## Tl$_{2}$K$_{3}$RbI$_{6}$ in C2, no. 5
DFT (r2SCAN) results
highest Γ-point phonon frequency of the simulation cell: 117.2 cm-1
mixing enthalpy with respect to Immm K$_{2}$TlI$_{3}$ and Immm Rb$_{2}$TlI$_{3}$: 0.830 meV/atom

## Ca2Ga2Al2Se7S in Pm
DFT (r2SCAN) results
highest Γ-point phonon frequency of the simulation cell: 412.4 cm-1
mixing enthalpy with respect to Cmcm CaGaAlS$_{4}$ and Cmcm CaGaAlSe$_{4}$: -0.073 meV/atom

## TiZrRa$_{2}$O$_{6}$ in Fm$\bar{3}$m, no. 225
DFT (r2SCAN) results
highest Γ-point phonon frequency of the simulation cell: 734.0 cm-1

## rocksalt lead(II) selenide in Fm$\bar{3}$m, no. 225
PET-MAD-S 1.6 (machine-learned potential) results
highest Γ-point phonon frequency of the simulation cell: 136.2 cm-1